Calculated properties

Si2H6 adsorbed on Si-terminated NiSi2(111) precovered with 8.7 Cl per nm², 1.15 nm² cell / RPBE//rev-vdW-DF2 (remark: the same calculation in rev-vdW-DF2 missed its lab check on clean surfaces; the surface itself rearranges) / E_ads (negative if bound): 0.15 eV / coverage-induced change in adsorption energy from the clean surface (positive if weaker): -0.05 eV
atomic I adsorbed on Ni/Si-terminated NiSi(111) precovered with 1.9 acac per nm², 1.54 nm² cell, acac: acetylacetonate / optB88-vdW//rev-vdW-DF2 (remark: the same calculation in rev-vdW-DF2 missed its lab check on clean surfaces) / E_ads (negative if bound): -2.80 eV
Si2Cl6/C54-TiSi2(111) (Si termination, Br precoverage 8.8 nm⁻²), A = 1.36 nm² / RPBE//rev-vdW-DF2 (remark: the same calculation in rev-vdW-DF2 missed its lab check on clean surfaces; the surface itself rearranges; the layer rearranges into a lower form than its reference; the search may have missed a lower arrangement of the layer; may include a further rebuilding of the surface; the layer is metastable) / E_ads (negative if bound): 0.33 eV / coverage-induced change in adsorption energy from the clean surface (positive if weaker): -0.05 eV
SiH3N(CH3)2 on Ru/Si-terminated CsCl-type RuSi(110) precovered with 12.3 O atoms per square nanometre, A = 0.97 nm² / RPBE//rev-vdW-DF2 (remark: the same calculation in rev-vdW-DF2 missed its lab check on clean surfaces; the surface itself rearranges; the layer rearranges into a lower form than its reference; an adsorbed state may be short-lived; it may split as it lands; the search may have missed a lower arrangement of the layer; may include a further rebuilding of the surface) / E_ads (negative if bound): 0.26 eV
N2H4 adsorbed on Mo(110) precovered with 1.1 PhMe per nm², A = 1.75 nm² / rev-vdW-DF2 (remark: this method missed its lab check on clean surfaces) / E_ads (negative if bound): -1.53 eV
CH3 on Al/Ir-terminated IrAl(110) with 9.8 preadsorbed Al atoms/nm², A = 1.02 nm² / optB88-vdW//rev-vdW-DF2 (remark: the same calculation in rev-vdW-DF2 missed its lab check on clean surfaces; the search may have missed a lower arrangement of the layer) / E_ads (negative if bound): -2.90 eV / coverage-induced change in adsorption energy from the clean surface (positive if weaker): -0.91 eV
SiHCl3* on Co/Si-terminated CoSi(100) bearing 3.2 pre-adsorbed N,N′-dimethylacetamidinate (Me-amd) ligands per nm², 1.56 nm² cell, Me-amd: N,N'-dimethylacetamidinate / RPBE//rev-vdW-DF2 (remark: the same calculation in rev-vdW-DF2 missed its lab check on clean surfaces; the layer has a lower arrangement that the search missed) / E_ads (negative if bound): 0.05 eV
Si2H6 + bare rutile TiO2(110) system, molecular adsorption, coverage 0.87 nm⁻² / HSE06-D3//r²SCAN+rVV10 (remark: not checked against measurements; depends on the slab's thickness; at best metastable, as a reacted form is lower in r2SCAN+rVV10) / adsorption energy E_ads (negative = exothermic): -0.87 eV
CO-precovered Rh(111) (7.6 CO per nm²) with adsorbed RhCl(PF3)2, A = 1.57 nm² / optB88-vdW//rev-vdW-DF2 (remark: the same calculation in rev-vdW-DF2 missed its lab check on clean surfaces) / E_ads (negative if bound): -2.79 eV
HF adsorbate on Si-terminated TaSi2(10-12) bearing 19.6 F atoms nm⁻², A = 1.53 nm² / rev-vdW-DF2 (remark: this method missed its lab check on clean surfaces; the surface itself rearranges; the layer rearranges into a lower form than its reference; the layer has a lower arrangement that the search missed; may include a further rebuilding of the surface) / E_ads (negative if bound): -0.59 eV
AsH3 on the fully Si–Cl terminated Si(111) surface, molecular adsorption, coverage 0.87 nm⁻² / HSE06-D3//r²SCAN+rVV10 (remark: not checked against measurements) / adsorption energy E_ads (negative = exothermic): -0.20 eV
WF6/GaN(0001), H on 3/4 of the outermost Ga atoms, molecular adsorption, coverage 0.95 nm⁻² / ωB97M-V//r²SCAN+rVV10 (remark: not checked against measurements; the slab has an unscreened polarization field; a bond of the surface opens) / adsorption energy E_ads (negative = exothermic): -0.88 eV
HNMe2 adsorbed on fluorinated bixbyite In2O3(111), with 10.1 F per nm², molecular adsorption, coverage 0.56 nm⁻² / HSE06-D3//r²SCAN+rVV10 (remark: not checked against measurements; one of several forms of this termination) / adsorption energy E_ads (negative = exothermic): -1.75 eV
hexafluorobutadiene adsorbed on bare β-Si3N4(0001), molecular adsorption, coverage 0.67 nm⁻² / HSE06-D3//r²SCAN+rVV10 (remark: not checked against measurements; the surface is metastable, as it has a lower form; at best metastable, as a reacted form is lower in r2SCAN+rVV10) / adsorption energy E_ads (negative = exothermic): -2.98 eV
AlI3 adsorbed on Al-terminated θ-CuAl2(001) precovered with 2.2 Me-amd per nm², 1.83 nm² cell, Me-amd: N,N'-dimethylacetamidinate / rev-vdW-DF2 (remark: this method missed its lab check on clean surfaces; the layer rearranges into a higher form than its reference, and a lower one may exist; the layer has a lower arrangement that the search missed) / E_ads (negative if bound): -2.52 eV
MoF6 adsorbed on Si-terminated tetragonal MoSi2(112) precovered with 14.5 F per nm², 1.24 nm² cell / r²SCAN+rVV10//rev-vdW-DF2 (remark: the same calculation in rev-vdW-DF2 missed its lab check on clean surfaces; the surface itself rearranges; the layer rearranges into a lower form than its reference; it may split as it lands; the layer has a lower arrangement that the search missed; may include a further rebuilding of the surface) / E_ads (negative if bound): -0.82 eV